DFT results

La2Os (011) [Pnma] / r²SCAN / electron work function 2.44 eV
Ta2Be (112) [I4/mcm] / r²SCAN / electron work function 3.95 eV
Ti2NbSi (111) [P4_2/n] / PBEsol / electron work function 3.90 eV
Li2BaGa2Ge2 (10-14) [R-3m] / r²SCAN / electron work function 3.02 eV
Pd5Au2Sn (116) [I4/mmm] / r²SCAN / electron work function 4.93 eV
FeCo6 (11-2) [C2/m] / r²SCAN / electron work function 4.88 eV
Ti2NbZn (112) [I4/mmm] / r²SCAN / electron work function 4.36 eV
Nb2B3 (170) [Cmcm] / r²SCAN / electron work function 4.43 eV
Ta2NbOs [Fm-3m], (331) surface / r²SCAN / electron work function 4.12 eV
barium pernitride (BaN2) [C2/c], (111) facet / r²SCAN / electron work function 1.95 eV
ZrIrZn (130) [Cmcm] / r²SCAN / electron work function 3.90 eV
fcc cobalt (211) / r²SCAN / electron work function 4.61 eV; vs experiment: Co (fcc, Fm-3m): work function 5 eV
Zr2NiAl3 (20-25) [R-3m] / r²SCAN / electron work function 3.90 eV
Ni6AlGe (113) [P4/mmm] / r²SCAN / electron work function 4.67 eV
C15 ZrMo2 (331) / r²SCAN / electron work function 3.67 eV
HfTiRu2 (110) [Fm-3m] / r²SCAN / electron work function 4.39 eV
MnRh4Ge2 (01-15) [R-3m] / r²SCAN / electron work function 4.62 eV
CrB-type tantalum monoboride (130) / r²SCAN / electron work function 4.67 eV; vs experiment: TaB (Cmcm): work function 2.9 eV
Li4LaP2 (10-17) [R-3m] / r²SCAN / electron work function 3.20 eV
LaPdCuSi2 (112) [I-4m2] / r²SCAN / electron work function 3.92 eV
CeCrN2 [Pnma], (001) surface / PBEsol / electron work function 3.50 eV
NdFeRu (211) [Imma] / r²SCAN / electron work function 3.14 eV
TiMoB [Cmcm], (150) surface / r²SCAN / electron work function 4.63 eV
AcAgBi2 (100) [P4/nmm] / r2SCAN+rVV10 / electron work function 3.67 eV
orthorhombic TiNiSi [Pnma], (210) surface, no spin / r²SCAN / electron work function 4.61 eV
Y5Al3C4 (10-2) [C2/m] / r²SCAN / electron work function 3.61 eV
Mn4Co5Ga [P4/mmm], (101) surface / r²SCAN / electron work function 3.91 eV
MgTi4Co5 (001) [P4/mmm] / r²SCAN / electron work function 3.26 eV
PtAg2 (01-12) [P-3m1] / r²SCAN / electron work function 4.53 eV
NbMo5 (112) [Cmmm] / r²SCAN / electron work function 3.76 eV
Sc6Co2Ge [Immm], (100) surface, no spin / r²SCAN / electron work function 2.80 eV
TiGeSb (112) [P4/nmm] / r²SCAN / electron work function 4.53 eV